## Mg2CuGaS4 in I-42m
BEEF-vdW results
energy of formation: -1.1 eV per atom

## Zr-Cu-Ga-Al compound ZrCuGaAl in Pmmm, #47
PBEsol results
energy of formation: -0.5 eV per atom

## nickel platinum silicide (Ni3PtSi8) in Pm-3m, #221
OFR2 results
energy of formation: -0.4 eV per atom

## Mg-Sc-Pt compound MgScPt in I4mm, #107
r2SCAN results
energy of formation: -0.8 eV per atom

## lithium tin selenide (Li2Sn2Se3) in C2/m, #12
r2SCAN results
energy of formation: -0.8 eV per atom

## HfSnGe2O8 in P2/m
r2SCAN results
energy of formation: -2.3 eV per atom

## cesium potassium bismuth oxide (CsKBi2O4) in C2, #5
LDA results
energy of formation: -1.4 eV per atom

## Sn-Ag-In compound SnAg4In3 in P-6m2, #187
MS-B86bl results
remark: doubtful: it includes the strain energy of another functional's geometry
energy of formation: 0.1 eV per atom

## VGa3 in I4/mmm
AM05 results
remark: doubtful: it includes the strain energy of another functional's geometry
energy of formation: -0.2 eV per atom

## Li2CN2 in I4/mmm, #139
PET-OMat-S (machine-learned potential) results
energy of formation: -0.8 eV per atom

## Ir-Pt compound IrPt3 in I4/mmm, #139
RPA@r²SCAN results
energy of formation: 0.0 eV per atom

## Rb2Sb2STeSe2 in P1, #1
PET-OMAD-S (machine-learned potential) results
energy of formation: -0.6 eV per atom

## BaTiAsPS8 in P3, #143
PBEsol results
energy of formation: -0.8 eV per atom

## ZnAsSe2S in P-1, #2
HSE06+D3(BJ) results
energy of formation: -0.3 eV per atom

## lanthanum silver mercury silicide (LaAg2HgSi) in I4mm, #107
r²SCAN+SOC results
energy of formation: -0.4 eV per atom

## zirconium copper aluminum silicide (Zr3CuAl3Si2) in P-62m, #189
r²SCAN+SOC results
remark: doubtful: it includes the strain energy of another functional's geometry
energy of formation: -0.7 eV per atom

## magnesium scandium hafnium nitride (MgSc2HfN4) in P2/m, #10
rVV10 results
remark: doubtful: it includes the strain energy of another functional's geometry
energy of formation: -1.8 eV per atom

## Ta-W-Nb compound Ta2W2Nb in I4mm, #107
r2SCAN results
energy of formation: -0.1 eV per atom

## Rh2CoSb in I4/mmm
r2SCAN results
energy of formation: -0.3 eV per atom

## Ba-Zn-In compound Ba4ZnIn in P4/mmm, #123
HSE06 results
remark: doubtful: it includes the strain energy of another functional's geometry
energy of formation: -0.2 eV per atom

## Mg-In compound Mg8In in I4/mmm, #139
PBEsol+D3(BJ) results
remark: doubtful: it includes the strain energy of another functional's geometry
energy of formation: 0.0 eV per atom

## lithium yttrium aluminum oxide (Li2YAlO4) in I-42m, #121
WC results
remark: doubtful: it includes the strain energy of another functional's geometry
energy of formation: -3.0 eV per atom

## potassium magnesium iodide (K2MgI4) in I4/mmm, #139
r2SCAN results
energy of formation: -1.6 eV per atom

## Ca-Y-Pt-Cd compound CaY3Pt4Cd2 in C2, #5
r2SCAN results
energy of formation: -1.0 eV per atom